Simulation summary

HSE06 predicts that an O vacancy holding one H (charge 0; as H on metal; the missing O was bonded to 1 In, 1 Ga and 1 Zn; nearest metals Ga at 1.9 Å, Zn at 2.0 Å, In at 2.1 Å, In at 3.2 Å and In at 3.2 Å) in amorphous In-Ga-Zn-O (In:Ga:Zn = 2:3:1) (remark: not checked against measurements; a learned potential made the glass; it may ionize in a larger cell) has an energy above the average of the two neighbouring charge states (positive values indicate a form that is never stable) of 0.33 eV. HSE06 gives an O vacancy with one H 2.5 Å away (charge 0; as H on metal; the missing O was bonded to 1 In, 1 Ga and 1 Zn; the metals nearest to the vacant site are In at 2.0 Å, Zn at 2.2 Å, In at 2.6 Å, Ga at 3.1 Å and Zn at 3.1 Å) in low-density amorphous InGaZnO₄ (5.24 g/cm³) (remark: not checked against measurements; a learned potential made the glass; a separate and much higher structure than the next lower charge's) an energy above the average of the two neighbouring charge states (positive values indicate a form that is never stable) of 1.93 eV. HSE06 gives an O vacancy (charge +1; the missing O was bonded to 1 Ga and 3 Zn; nearest metals Zn at 2.1 Å, Zn at 2.2 Å, Zn at 2.5 Å, Ga at 2.5 Å and Ga at 3.1 Å) in amorphous In-Ga-Zn-O (In:Ga:Zn = 1:3:6) (remark: not checked against measurements; a learned potential made the glass) an energy above the average of the two neighbouring charge states (positive values indicate a form that is never stable) of 1.43 eV. HSE06 predicts that interstitial H (charge 0; as H on metal; nearest metals Zn at 1.7 Å, Ga at 2.0 Å, Zn at 2.3 Å, Ga at 2.5 Å and Ga at 3.4 Å) in amorphous In-Ga-Zn-O (In:Ga:Zn = 1:1:2) (remark: not checked against measurements; a learned potential made the glass; the structure isn't a minimum in HSE06) has an energy above the mean of the adjacent charge states, positive if this form is never stable, only the hydride counted at -1 of 2.21 eV. HSE06 predicts that an O vacancy (charge +1; the missing O was bonded to 2 Ga and 1 Zn; nearest metals Ga at 1.6 Å, Ga at 2.0 Å, Zn at 2.4 Å, Zn at 3.1 Å and Zn at 3.2 Å) in amorphous gallium-zinc oxide (1:1 Ga:Zn) (remark: not checked against measurements; a learned potential made the glass) has an energy above the average of the two neighbouring charge states (positive values indicate a form that is never stable) of 1.34 eV.